Calculated properties

crystal & case & theory & remark & result \\
\hline
the aqueous cleavage of the Sc-O bond of Sc(OH)F(H2O)-OSc(OH)2(H2O) (a cluster model of Sc2O3) by HF with H3O⁺ & 3 further explicit waters, etchant at 1 mol/L, its parts already together, an alternative to the lowest path found, a path on which the metal first binds the new group & LC-ωPBE-D3(BJ)/SMD//B3LYP-D4 & this method missed its lab check; the metal has fewer neighbors than in many solids, so may react far more easily than its film; the metal may hold too few waters; ωB97M-V's barriers on metals are below measured ones; forms with a further bridge, which can be much lower, were left out & Gibbs free energy barrier at 25 °C (largest rise from the reactants or any preceding minimum) 51.0 kJ/mol \\
Si–N bond-breaking reaction between HF and Si(NH$_{2}$)$_{2}$(OH)-NHSiH$_{3}$ (silicon nitride in the cluster approximation) under aqueous conditions & associative pathway, 4 additional explicit waters, etchant concentration 1 mol/L & ωB97M-V/SMD//B3LYP-D4 & this method missed its lab check; probably overstates the barrier, as another protonated group would leave first; ωB97M-V's Si-N barriers are far below those from measured etch rates & Gibbs free energy barrier at 25 °C (largest rise from the reactants or any preceding minimum) 57.1 kJ/mol; log10(k$_{Eyring}$/s⁻¹) per bond at 25 °C with 1 mol/L etchant 2.8 \\
H$_{2}$O$_{2}$-mediated cleavage of the Ti–N bond in aqueous solution (O–O bond preserved, oxidised titanium nitride surface modelled as a TiF$_{3}$-NH$_{2}$ cluster) & 3 added explicit waters, c(etchant) = 1 mol/L, via initial addition of the new group to the metal & PBE0-D3(BJ)/SMD//B3LYP-D4 & this method missed its lab check; the metal has fewer neighbors than in many solids, so may react far more easily than its film; the metal may hold too few waters; ωB97M-V's barriers on metals are below measured ones & Gibbs free energy barrier at 25 °C (largest rise from the reactants or any preceding minimum) 40.3 kJ/mol; log10(k$_{Eyring}$/s⁻¹) per bond at 25 °C with 1 mol/L etchant 5.7 \\
nucleophilic cleavage by F⁻ of the Si–N bond in the SiF$_{3}$-NHSiH$_{3}$ cluster model of Si3N4 in aqueous media & associative pathway, 6 additional explicit waters, etchant concentration 1 mol/L & r²SCAN-D4/SMD//B3LYP-D4 & this method missed its lab check; another path, with a much lower barrier, may be taken instead; ωB97M-V's Si-N barriers are far below those from measured etch rates & Gibbs free energy barrier at 25 °C (largest rise from the reactants or any preceding minimum) 28.0 kJ/mol; log10(k$_{Eyring}$/s⁻¹) per bond at 25 °C with 1 mol/L etchant 7.9 \\
the aqueous oxidation of the Si-Ge bond of Si(GeH3)(OH)2-GeH3 (a cluster model of SiGe) by HO2⁻ & no further explicit waters, etchant at 1 mol/L, multistep oxidation & ωB97M-V/SMD//B3LYP-D4 & this method missed its lab check; with so few waters the barrier may be far off; ωB97M-V's barriers for Ge and SiGe are far above those from measured etch rates & Gibbs free energy barrier at 25 °C (largest rise from the reactants or any preceding minimum) 30.7 kJ/mol; log10(k$_{Eyring}$/s⁻¹) per bond at 25 °C with 1 mol/L etchant 7.4 \\
aqueous oxidation of the Si-H bond of Si(SiH$_{3}$)$_{2}$(OH)-H (a cluster model of silicon) by H$_{2}$O$_{2}$ with NH$_{3}$ & 3 further explicit H2O molecules, [etchant] 1 M, preassociated, alternative path, one-step oxidation pathway & ωB97M-V/SMD//B3LYP-D4 & this method missed its lab check; probably too high, as this functional overestimates saddles with a long O-O bond & Gibbs free energy barrier at 25 °C (largest rise from the reactants or any preceding minimum) 101.0 kJ/mol \\
NH$_{2}$O⁻-induced Si–Si bond breaking in water at a SiF$_{2}$-Si edge position of the H-passivated Si10 cage mimicking Si(100) & associative pathway, 3 additional explicit waters, etchant concentration 1 mol/L & ωB97M-V/SMD//B3LYP-D4 & this method missed its lab check & Gibbs free energy barrier at 25 °C (largest rise from the reactants or any preceding minimum) 31.6 kJ/mol; log10(k$_{Eyring}$/s⁻¹) per bond at 25 °C with 1 mol/L etchant 7.3 \\
aqueous cleavage of the Si-O bond of SiF-O at a corner of the cube Si8O12, whose other corners bear H (a cluster model of SiO2) by water (helped by H3PO4) & associative pathway, 3 additional explicit waters, etchant concentration 1 mol/L & r²SCAN-D4/SMD//B3LYP-D4 & this method missed its lab check & Gibbs free energy barrier at 25 °C (largest rise from the reactants or any preceding minimum) 63.9 kJ/mol; log10(k$_{Eyring}$/s⁻¹) per bond at 25 °C with 1 mol/L etchant 1.6 \\
In(OH)$_{2}$(H$_{2}$O)-PH$_{2}$ + H$_{2}$O$_{2}$ reaction in water (In–P bond oxidation, cluster model of InP) & 1 extra explicit H2O, 1 M etchant, multistep oxidation & r²SCAN-D4/SMD//B3LYP-D4 & this method missed its lab check; the metal has fewer neighbors than in many solids, so may react far more easily than its film; the metal may hold too few waters; ωB97M-V's barriers on metals are below measured ones & Gibbs free energy barrier at 25 °C (largest rise from the reactants or any preceding minimum) 73.7 kJ/mol; log10(k$_{Eyring}$/s⁻¹) per bond at 25 °C with 1 mol/L etchant -0.1 \\
Ge–O bond breaking by HCl(aq) in the oxide of SiGe modeled as a Ge(OH)F$_{2}$-OSiH$_{3}$ cluster & 1 M pre-complexed etchant, +3 explicit H2O, associative route, alternative to the lowest route found & LC-ωPBE-D3(BJ)/SMD//B3LYP-D4 & this method missed its lab check & Gibbs free energy barrier at 25 °C (largest rise from the reactants or any preceding minimum) 48.5 kJ/mol \\
splitting of Si(OH)$_{2}$F-OH at its Si-O bond by H$_{2}$PO$_{4}$⁻ dissolved in water & associative pathway, 3 additional explicit waters, etchant concentration 1 mol/L & ωB97M-V/C-PCM//B3LYP-D4 & this method missed its lab check & Gibbs free energy barrier at 25 °C (largest rise from the reactants or any preceding minimum) 34.1 kJ/mol; log10(k$_{Eyring}$/s⁻¹) per bond at 25 °C with 1 mol/L etchant 6.8 \\
Ge-H oxidation of Ge(GeH$_{3}$)F$_{2}$-H (Ge cluster model) by CH3COOOH(aq) & 3 additional explicit water molecules, 1 M etchant, stepwise oxidation & ωB97M-V/C-PCM//B3LYP-D4 & this method missed its lab check; probably too high, as this functional overestimates saddles with a long O-O bond; ωB97M-V's barriers for Ge and SiGe are far above those from measured etch rates & Gibbs free energy barrier at 25 °C (largest rise from the reactants or any preceding minimum) 131.1 kJ/mol; log10(k$_{Eyring}$/s⁻¹) per bond at 25 °C with 1 mol/L etchant -10.2 \\